Calculated properties

Within DFT-r2SCAN, orthorhombic Cu2Zn (space group Cmmm, orthorhombic) is found to have a CIELAB lightness L* of 90, a CIELAB a* (+ red, − green) of 5, a color parameter b* of 28 and a colour coordinate C* (CIELAB) of 28.
orthorhombic La3Mg2Ag3In (space group Amm2, orthorhombic) was studied in DFT-r2SCAN, where its CIELAB lightness L* equals 82, its CIELAB a* (+ red, − green) equals -1, its color parameter b* equals 6 and its colour coordinate C* (CIELAB) equals 6.